According to RPBE, Ag (Fm-3m) (in shear on (111) along [11-2], other stresses relaxed) (remark: not checked against measurements; so low a stress is rough, and there may be a later peak) has an engineering shear strain γ at the ideal shear strength of 14 %.
At the scalar-relativistic ωB97M-V level, the Rh–W pair (neutral atoms, isolated) (head-on approach along the lowest potential curve found, at the stated c.m. energy) (remark: not checked against measurements) shows a r_min at 300 eV of 0.946 Å, a r_min at 1000 eV of 0.721 Å and a r_min at 3000 eV of 0.531 Å.
According to r²SCAN, a Ga atom (neighbours O at 1.78, 1.80 and 1.86 Å; nearest metal Ga at 2.97 Å; 1.76 Å from the defect) at an O vacancy (charge +1; the missing O was bonded to 1 In and 3 Ga; nearest metals Ga at 1.6 Å, Ga at 1.8 Å, Ga at 2.3 Å, In at 2.4 Å and Ga at 3.2 Å) in amorphous In-Ga-Zn oxide (In:Ga:Zn = 1:3:2) (remark: not checked against measurements; a learned potential made the glass; this method's Ga and In couplings were 30 to 70% too small in two measured radicals; the isotropic part lacks core polarization; this form is never the stable one in HSE06) has an isotropic hyperfine parameter for ⁶⁹Ga of 599 MHz, a ⁶⁹Ga principal HFCC (smallest in magnitude) of 548 MHz, an intermediate-magnitude principal value of the ⁶⁹Ga hyperfine tensor of 551 MHz and a largest-magnitude principal component of the gallium-69 hyperfine interaction of 698 MHz.
According to transition-state theory on PBEsol with r2SCAN+rVV10's prefactor, one Cu adatom on Cu(100) with substitutional Pb at x = 0.25 in the first atomic layer (remark: not checked against measurements; the adatom is metastable, as it's lower once it enters or rearranges the surface; the added element's arrangement is assumed; the prefactor is assumed, and may be tenfold off) has a single-path rate of place exchange between adatom and surface atom at 25 °C of 1.4e+07 s⁻¹, a single-path rate of place exchange between adatom and surface atom at 100 °C of 1.7e+08 s⁻¹, a single-path rate of place exchange between adatom and surface atom at 250 °C of 2.9e+09 s⁻¹ and a single-path rate of place exchange between adatom and surface atom at 400 °C of 1.4e+10 s⁻¹.
At the PBE0-D3(BJ) level, gaseous Lu(OiPr)3 shows a Lu-O bond length (central atom to ligand) of 1.991 Å, a q_IAO of the central Lu of 1.35 e and a Q_Bader of the central Lu of 2.22 e.
At the PBE0-D3(BJ) level, gaseous RuF3 shows a permanent dipole moment of 2.51 D, a HOMO eigenvalue of -8.29 eV, a computed ε_LUMO − ε_HOMO of 3.76 eV, a zero-point correction of 15.0 kJ/mol, a molar entropy under standard conditions of pressure, 298 K of 321 J/(mol K) and a harmonic ν̃ of the most intense IR band of 700 1/cm.
According to HISS, a single O2 molecule in an interstitial position in amorphous InGaZnO4 (void-adjacent site where it sits as triplet O2 in charge state 0, neither O bonded to a metal) (remark: a learned potential made the glass; not checked against measurements, and a related check on crystals missed; one site in one model) has an effective correlation energy U of 0.97 eV.
According to ωB97X-D3(BJ), gaseous SiH2F(NsBu2)⁺ (doublet, cation of: (di-sec-butylamino)fluorosilane) has a Hirshfeld spin on F of 0.01 and a Hirshfeld spin population on the di-sec-butylamido ligand of 0.93.
According to r²SCAN, interstitial C at an asymmetric Σ33 GB in bcc Mo, 33.6° (-2 -13 5)/(-3 -3 2) (site ranked 2 of 76 by stability with a machine-learned interatomic potential (1 = most stable), 0.72 solute atoms/nm²) has a nearest-neighbour C–Mo spacing (minimum) of 2.06 Å, a q_Bader(C solute) of -1.53 e and a carbon solute atomic volume from Voronoi tessellation of 9.7 Å3.
At the r2SCAN ΔSCF level, the (Si_Hf + Al_Zr) complex in ZrHfO4 (Pc, monoclinic) (polar orthorhombic phase, Hf and Zr in alternate (001) planes, charge -1, atom: Al with 6 O at 1.90 to 2.10 Å, part of the defect) (remark: such values missed their lab check, which had only other elements) shows an Al 2p BE shift referenced to the aluminum-on-hafnium defect with charge -1 of -0.17 eV, an Al 2p BE shift due to initial-state effects, relative to the Al-on-Hf defect at q = -1 of -0.20 eV and a core-hole screening contribution to the Al 2p binding-energy shift with respect to substitutional Al_Hf with charge -1 of 0.03 eV.
At the r2SCAN ΔSCF on r2SCAN+rVV10 geometries level, a surface Ru atom (bonded to 9 Ru, and to Cl of the adsorbate; 1.2 Å below the adsorbate-free surface's top heavy atom; one of 3 alike) beside intact adsorbed Si2Cl6 on (2×2)-O/Ru(0001) (0.25 ML, hcp hollow) (surface coverage 0.99 nm⁻²) (remark: its lab check passed, but had no case like this; at best metastable, as a reacted form is lower) shows a Ru 3d5/2 binding energy (referenced to the Fermi level, calibrated to one measured line) of 279.69 eV, a ruthenium 3d5/2 core-electron binding energy shift (ΔCEBE) from the same level in the substrate of -0.31 eV, an initial-state contribution to the substrate-referenced ruthenium 3d5/2 binding-energy shift of -0.27 eV and a Ru 3d5/2 core-level shift from the substrate line (final-state part only) of -0.04 eV.
At the HSE06 (partly with r2SCAN force constants) + T-matrix and Boltzmann transport level, the Si_Zn defect in zincite (ZnO) (defects of charge +2 at 1 × 10²⁰ cm⁻³, no scattering by free electrons or holes) (remark: the same calculation in r2SCAN missed its lab check on dopants that give free carriers; the defect's scattering is probably a little low) shows a κL (⊥ c, 300 K) of 37.9 W m-1 K-1 and a lattice thermal conductivity along the c axis at 300 K of 38.1 W m-1 K-1.
At the CCSD(T)//ωB97X-D3(BJ) level, dissociative electron attachment to gas-phase OsH2 yielding OsH⁻ + H (remark: not checked against measurements; a ground state's spin is unsure; spin-contaminated) shows a 0 K thermochemical limit for the reaction of 1.79 eV.
According to HSE, the (V_Si + As_Si) complex in 4H-SiC (4H polytype, charge -1, spin 1, on the quasi-cubic site of Si and the quasi-cubic site of Si, about C1 symmetry, nucleus: Si with 4 C at 1.84 to 1.90 Å, 1.84 Å from the atom with the most spin) (remark: the isotropic part lacks core polarization) has a ²⁹Si principal hyperfine coupling constant (smallest in magnitude) of 13.5 MHz, a ²⁹Si A-tensor principal component of second-largest magnitude of 15.0 MHz and a ²⁹Si A-tensor eigenvalue of greatest magnitude of 16.0 MHz.
According to PBEsol on HSE06 geometries, the Cr_Si defect in alpha-quartz SiO2 (spin-3/2 center with charge -1 and roughly C2 symmetry) has a total spin-up minus spin-down population of the Cr atoms of 2.67 electrons, a total spin-up minus spin-down population of the O atoms of 0.28 electrons and a total spin-up minus spin-down population of the Si atoms of 0.05 electrons.
According to r2SCAN on r2SCAN+rVV10 geometries, a Sn atom (in C6H18N3Sn; bonded to 3 N, and to Ru of the surface) of reacted Sn(NMe2)4 (split into C6H18N3Sn (on Al and Ru) and C2H6N (on Al and Ru)) on bare, unpassivated (110) RuAl (surface coverage 1.00 nm⁻²) (remark: other products may be lower) has a Bader charge on Sn in the ground state of 1.47 e, a Q_Bader of Sn (final state, incl. core-hole charge) of 1.54 e and an adsorbate's uptake of Bader electrons in response to core ionisation (overstates the charge transfer) of 0.83.
At the r2SCAN+rVV10 level, polar orthorhombic ZrO2 with Sn substituting for 6.25% of the cations (cell and ions relaxed to zero stress, single Zr30Sn2O64 SQS cell, single-domain state, 1 along the long axis, 3 along P measured from the fluorite phase) (remark: not checked against measurements) shows an elastic constant C11 of 334 GPa, an elastic constant C22 of 379 GPa, an elastic constant C33 of 366 GPa, an elastic constant C23 of 118 GPa, an elastic constant C13 of 88 GPa and an elastic constant C12 of 128 GPa.
At the ωB97X-D3(BJ) level, gaseous Pt(OAc) (name: (acetato)platinum) shows a distance from central Pt to ligand O of 2.155 Å and an O–Pt–O angle of 61 °.
At the transition-state theory on optB88-vdW//r2SCAN+rVV10 (no better than guessing on published processes) level, the initial uptake of MoO2Br2 with no inhibitor on clean (110) surface of molybdenum in comparison with amorphous SiO2 bearing 4.1 OH per square nanometer (precursor pressure of 10 Pa) (remark: r2SCAN+rVV10 missed its lab check on sticking probabilities; first steps on ideal surfaces, not a film's selectivity; one patch of a glass that a learned potential made; the limits are for a further step that takes 1 s or no time; the slab has a lower form; this approach missed its lab check on selectivity; uptake on Mo(110) may be too high) shows a log10 uptake-rate ratio, Mo(110) over SiO2, at 250 °C (lower bound) of 2.3, a log10 uptake-rate ratio, Mo(110) over SiO2, at 400 °C (lower bound) of 2.9, a log10 uptake-rate ratio, Mo(110) over SiO2, at 550 °C (lower bound) of 3.2, an upper end of the range of log10(rate on Mo(110) / rate on SiO2) for uptake at 250 °C of 5.2, an upper end of the range of log10(rate on Mo(110) / rate on SiO2) for uptake at 400 °C of 5.1 and an upper end of the range of log10(rate on Mo(110) / rate on SiO2) for uptake at 550 °C of 5.1.
At the r2SCAN-D4/SMD//B3LYP-D4 level, the aqueous reaction Si(OSiH3)(NH2)2-NHSiH3 + H3O⁺ (acid hydrolysis of the Si-N bond, silicon oxynitride cluster model) (extra explicit waters: 3, etchant: 1 M, mechanism: associative) (remark: this method missed its lab check; probably overstates the barrier, as another protonated group would leave first; ωB97M-V's Si-N barriers are far below those from measured etch rates) shows an effective activation Gibbs energy at 25 °C (maximum rise above the lowest preceding minimum, reactants included) of 37.4 kJ/mol and a log10 k (Eyring, per bond, k in s⁻¹, 25 °C, 1 M etchant) of 6.2.
At the r²SCAN level, interstitial H in amorphous In-Ga-Zn-O with an In:Ga:Zn atomic ratio of 1:2:1 (Ga-bound H in charge state -1, bond length 1.54 Å, min. H···O separation 2.73 Å) (remark: a learned potential made the glass; this method's wavenumbers just missed their lab check) shows a highest harmonic wavenumber of H of 1980 1/cm and a QTAIM charge of H of -0.38 e.
At the r2SCAN+rVV10 level, monoclinic (P21/c) ZrO2 with Al on 6.25% of the cation sites, compensating vacancies on 1.56% of the O sites and uncompensated vacancies on 3.12% of the O sites (stress-free, one quasi-random Zr30Al2O61 cell) (remark: not checked against measurements) shows a direction-averaged clamped-strain static permittivity of 19.2, a mean electronic dielectric constant of 5.30, a smallest principal value of εr^S (static) of 15.7, an intermediate principal static κ at fixed strain of 20.0 and a highest principal component of the static clamped-strain permittivity of 22.0.
At the a collision-limit estimate on PBE0-D3(BJ) level, the gas-phase reaction ZnHCl → ZnH + Cl (remark: not checked against measurements) shows a common logarithm of an upper bound on the high-pressure-limit rate constant in s⁻¹ at 200 °C of -32.9, a common logarithm of an upper bound on the high-pressure-limit rate constant in s⁻¹ at 300 °C of -24.3 and a common logarithm of an upper bound on the high-pressure-limit rate constant in s⁻¹ at 400 °C of -18.3.
According to transition-state theory on r2SCAN+rVV10, the reaction [C2H3O2]* + Ru(dmpd)2 → dmpd* + [C2H3O2]Ru(dmpd) (Ru(dmpd)2 = bis(2,4-dimethylpentadienyl)ruthenium) at a full inhibitor layer of acetic acid (bound by AcOH + NH2* → C2H3O2* + NH3; 4.3 per nm²), less one molecule per cell, on a-Si3N4 with an areal density of 4.3 per nm² for NH2 and 4.3 per nm² for NH (A = 1.16 nm², P = 10 Pa) (remark: not checked against measurements; from a constrained structure, not a true saddle; its edge-sharing tetrahedra may be unusually reactive; one patch of a glass that a learned potential made; the slab has a lower form; with estimated vibrations) has a log10 of the prefactor of the reaction from the adsorbed state in s⁻¹ at 250 °C of 12.9 and a log10 of the forward rate constant from the adsorbed state (s⁻¹) at 250 °C of -30.7.